amorphous InGaZnO_x (In/Ga/Zn molar ratio 5/1/3), In atom (with a share of the trapped electrons; neighbours O at 2.12, 2.27, 2.29, 2.34 and 2.36 Å; nearest metal Zn at 2.84 Å; 2.01 Å from the defect) at an O vacancy (charge 0; the missing O was bonded to 3 In; nearest metals In at 2.0 Å, Zn at 2.2 Å, In at 2.4 Å, In at 2.5 Å and In at 2.9 Å)
functional: LAK on r2SCAN geometries
remark: such values missed their lab check, which had only other elements; a learned potential made the glass; the structure isn't a minimum in HSE06; it may ionize in a larger cell
¹¹⁵In C_Q: -186 MHz
ηQ: 0.71